formula & space group & case & method & remark & result \\
\hline
clean Si-Co-Si trilayer-terminated CoSi$_{2}$(111) & - & C atom (in CO; bonded to O, and to Co of the surface) of reacted W(CO)6 (split into C5O5W (on Co and Si) and CO (on Co)), 0.91 nm⁻² coverage & r²SCAN ΔSCF on r²SCAN+rVV10 geometries & its lab check passed, but had no case like this; other products may be lower & Fermi-referenced C 1s XPS binding energy calibrated to a single measured peak 285.99 eV \\
4H-SiC & - & lithium interstitial (Li$_{i}$), at the lowest point of the migration energy curve & HSE06 & a rival form or path lies close; not checked against measurements & lowest principal elastic dipole moment at charge +1 and E$_{F}$ = E$_{v}$ (positive sign: defect expands the lattice) 3.7 eV; intermediate principal value of the force dipole tensor (elastic dipole, positive for dilation of the crystal) in the +1 charge state, E$_{F}$ at the valence band top 8.2 eV; elastic dipole tensor, max. principal value (q = +1, E$_{F}$ at VBM, > 0 for expansion) 8.2 eV \\
HfMo2 & P63/mmc & r2SCAN structure & PBEsol + Boltzmann transport with a constant relaxation time & the same calculation in r2SCAN missed its lab check on Hall coefficients for a constant mean free path & weak-field ordinary Hall coefficient at 295 K with the magnetic field along the a axis -0.295 ×10⁻¹⁰ m³/C; weak-field ordinary Hall constant at 295 K for a c-axis field (positive if hole-like) 5.31 ×10⁻¹⁰ m³/C; 295 K ordinary Hall coeff. (low field, avg. over directions, − for electrons, + for holes) 1.57 ×10⁻¹⁰ m³/C \\
Ga-Zn-O in the amorphous phase (Ga:Zn at. ratio 2:1) & - & O atom (bonded to 3 Ga; 3.30 Å from the defect) at an O vacancy holding two H (charge +2; as one H on metal and a hydroxyl; the missing O was bonded to 3 Ga; nearest metals Ga at 1.6 Å, Ga at 2.0 Å, Ga at 2.3 Å, Zn at 3.1 Å and Ga at 3.2 Å) & r²SCAN & such values missed their lab check; a learned potential made the glass & NQCC C_Q for ¹⁷O 4.50 MHz; EFG tensor asymmetry 0.74 \\
Sr-site-substituted SrTiO$_{3}$ in the perovskite structure (1 Ca per 8 f.u.) & - & fully relaxed & HSE06 on r²SCAN+rVV10 geometries & not checked against measurements & ΔE vs. 0.875 SrTiO$_{3}$ (perovskite) + 0.125 CaTiO$_{3}$ (perovskite) 32.3 meV per formula unit \\
Fe–In pair (neutral atoms, isolated) & - & lowest-energy state found, μ > 0 for In(δ+) polarity & scalar-relativistic r²SCAN & - & μ at 1.3 Å separation -2.03 D; μ at 1.4 Å separation -0.82 D; μ at 1.5 Å separation 0.02 D; μ at 1.6 Å separation -0.08 D; μ at 1.8 Å separation -0.24 D; μ at 2 Å separation -0.35 D \\
an isolated pair of neutral C and Sn atoms & - & lowest electronic state found, relative to the separate atoms & scalar-relativistic r²SCAN & not checked against measurements & interatomic potential energy U(r) at r = 1 Å 48.99 eV; interatomic potential energy U(r) at r = 1.1 Å 30.55 eV; interatomic potential energy U(r) at r = 1.2 Å 18.45 eV; interatomic potential energy U(r) at r = 1.3 Å 10.44 eV; interatomic potential energy U(r) at r = 1.4 Å 5.176 eV; interatomic potential energy U(r) at r = 1.5 Å 1.823 eV \\
bare (110) face of NiAl & - & O atom (bonded to C, and to Al of the surface; one of 2 alike) of intact adsorbed CO2, 1.08 nm⁻² coverage & r²SCAN ΔSCF on r²SCAN+rVV10 geometries & not checked against measurements; at best metastable, as a reacted form is lower & O 1s binding energy shift relative to O bonded to C in gas-phase CO$_{2}$ (work function of the adsorbate-free surface added) -5.55 eV; initial-state part of BE(O 1s) + Φ(adsorbate-free surface) − BE(1s of C-bonded O in CO$_{2}$ gas) -1.16 eV; final-state contribution to the O 1s core-level shift relative to O bonded to C in gas-phase CO$_{2}$, with the work function of the adsorbate-free surface added -4.39 eV \\
glassy In$_{2}$O$_{3}$ & - & In atom (bonded to 5 O; to 6 O without the defect; 3.00 Å from the defect) at interstitial H (charge -1; as a hydroxyl; nearest metals In at 2.6 Å, In at 2.7 Å, In at 3.0 Å, In at 3.1 Å and In at 3.2 Å) & r²SCAN & such values missed their lab check, which had only other elements; a learned potential made the glass; it may ionize in a larger cell; metals trap two of the electrons, and in HSE06 such forms are almost never as stable as charge +1; includes a lasting rearrangement of the glass; the sign means little, as η is near 1 & ¹¹⁵In C_Q -265 MHz; EFG tensor asymmetry 0.91 \\
surface decomposition of SiF$_{2}$CH$_{3}$* to SiFCH$_{3}$* + F* on the Si termination of TaSi$_{2}$(10$\bar{1}$2) & - & - & RPBE//rev-vdW-DF2 & the saddle has no imaginary mode on a rigid slab; the top lies below the separated reactants or products & energy barrier for the surface reaction from the adsorbed initial state 0.23 eV \\
aqueous equilibrium [WO2(O2)(OH)]⁻ + H2O2 ⇌ [WO(O2)2(OH)(H2O)]⁻ & - & ligand, in any protonation state: peroxide & PBE0-D3(BJ)/SMD//B3LYP-D4 with no outer waters & not checked against measurements, and ωB97M-V/SMD's mean absolute error on binding constants is 8.1 log units & log K value for the reaction at 25 °C 3.7 \\
gas-phase dissociative ionization e⁻ + InMe2Cl → InMeCl + CH3⁺ + 2 e⁻ & - & - & B2GP-PLYP-D3(BJ)//ωB97X-D3(BJ) & not checked against measurements & 0 K thermochemical threshold energy 12.36 eV \\